Calculations on a neutral Te-on-Se antisite in ZrSeTe (P-6m2) (24-atom cell) with LDA yield a near-Fermi-level density of states (DOS, window half-width ≈ 0.4 eV) of 0.551 states/eV per atom.